DFT results

Task: estimate the r2SCANh result for As15 Au1 Ga15 I1 (space group Cm).
Answer: calculated band-gap energy 0.62 eV

Task: estimate the r2SCAN meta-GGA result for a (100)-oriented surface of Co₅Ni₂Pt₅ intermetallic (space group P2₁/m).
Answer: E_vac − E_F 5.07 eV

Task: estimate the r2SCAN+rVV10 result for In3Al7Sb10 (space group C222).
Answer: Young's modulus 74 GPa

Task: estimate the r2SCAN meta-GGA result for Ir4 Sb5 Te3 (space group R3).
Answer: incompressibility 133 GPa